compound & symmetry & case & functional & remark & result \\
\hline
S adsorbed on clean NiAl(110), coverage 4.3 nm⁻² & - & reaction H2S(g) → S(surface) + H2(g), 0.92 nm² cell & RPBE//r2SCAN+rVV10 & r2SCAN+rVV10 missed its lab check & mean reaction energy (from zero up to this coverage) -1.18 eV \\
disordered RuO2 on Ru(0001) with an OH density of 3.8 nm⁻² (ruthenium native-oxide model) & - & reaction [C4H9S]* + Ru(tmm)(CO)3 → [C4H9S]Ru(tmm)(CO)2* + CO (Ru(tmm)(CO)3 = tricarbonyl(trimethylenemethane)ruthenium) at a full inhibitor layer of butanethiol (bound by BuSH + OH* → C4H9S* + H2O; 3.8 per nm²), less one molecule per cell,, 1.57 nm² cell & optB88-vdW//r2SCAN+rVV10 & not checked against measurements; an unconfirmed saddle; its electronic state is in doubt; one patch of a glass that a learned potential made; the reference layer relaxed to a lower form & transition-state energy (relative to the separated reactants) 1.19 eV; activation barrier (from the adsorbed state) 1.92 eV \\
CaF2 & Fm-3m, cubic & fluorite-type structure, in shear on (001) along [110], other stresses relaxed & DFT (r2SCAN) & past the first instability in r2SCAN & volume change (at 21% shear strain) 1.9 %; volume change (at 24.5% shear strain) 2.7 %; volume change (at 26.1% shear strain) 3.2 %; volume change (at 28% shear strain) 3.8 %; volume change (at 31.5% shear strain) 5.3 % \\
the reaction chain-C6* → 2 CCC* on Al/Sc-terminated Al3Sc(111) & - & chain-C6: a chain of bare carbon atoms & r2SCAN+rVV10//rev-vdW-DF2 & not checked against measurements & reaction energy (each species adsorbed separately) -0.10 eV \\
Si & - & substitutional Al impurity adjacent to a substitutional Au impurity (AlSi–AuSi), charge -1, spin 1/2, about Cs symmetry, nucleus: Si with 3 Si at 2.34 to 2.37 Å and 1 Al at 2.43 Å, 4.49 Å from the atom with the most spin, mean of 2 alike & PBEsol on HSE06 geometries & the isotropic part lacks core polarization & isotropic ²⁹Si hyperfine coupling a -13.4 MHz; axial ²⁹Si hyperfine coupling b (A∥ = a + 2b) -3.82 MHz \\
fourth transition state in the aqueous cleavage of the Si-N bond of Si(OSiH3)(NH2)2-NHSiH3 (a cluster model of silicon oxynitride) by HF2⁻ & - & 3 further explicit waters, etchant at 1 mol/L, associative path; at this point: Si-N breaks & ωB97M-V/SMD//B3LYP-D4 & - & Si-N Wiberg bond order (bond to the leaving group) 0.19; intrinsic atomic orbital charge on the central Si 1.84 e; intrinsic atomic orbital charge on the leaving N -0.99 e \\
bcc W(110) / 1 atomic plane of rock-salt TiN(001) / bcc W(110) junction & - & listed from the bottom up, matched at 15:12:15 surface cells, strained by up to 2.2%, each crystal's close-packed rows turned from the last one's by 8° then 8° & DFT (r2SCAN) & an idealized interface; a layer is distorted or partly rebuilt; a lower structure may exist & interlayer spacing (between the lower W and the TiN) 2.40 Å; shortest W-N distance (between the lower W and the TiN) 2.04 Å; shortest W-Ti distance (between the lower W and the TiN) 2.69 Å \\
(Ca, Si)-codoped w-AlN with Ca on 4.17% and Si on 4.17% of cation sites & - & stress-free, one quasi-random Al44Ca2Si2N48 cell & DFT (r2SCAN) & the same calculation in HSE06 missed its lab check & theoretical band gap (counting any defect levels) 4.19 eV \\